Computed values

Task: estimate the r2SCAN result for CaAu2 (Imma) (remark: not checked against measurements).
Answer: spin-summed Fermi surface area 19.4 Å⁻², vF (Fermi-surface average) 9.19 ×10⁵ m/s and DOS at EF 0.305 states/(eV atom)

Q: What does TASK give for Nb5B6 (Cmmm) (with the a axis shorter than b) (remark: not checked against measurements)?
A: The spin-summed Fermi surface area is 24.2 Å⁻², the vF (Fermi-surface average) is 6.91 ×10⁵ m/s and the DOS at EF is 0.255 states/(eV atom).

Task: estimate the TASK result for Lu2Au2In (P4/mbm) (remark: not checked against measurements; the lattice has imaginary phonons at 295 K in one or more functionals).
Answer: spin-summed Fermi surface area 20.1 Å⁻², vF (Fermi-surface average) 6.86 ×10⁵ m/s and DOS at EF 0.478 states/(eV atom)

Task: estimate the LAK result for C14 YOs2 (P63/mmc) (remark: not checked against measurements; the lattice has imaginary phonons at 295 K in one or more functionals).
Answer: spin-summed Fermi surface area 28.7 Å⁻², vF (Fermi-surface average) 3.52 ×10⁵ m/s and DOS at EF 1.07 states/(eV atom)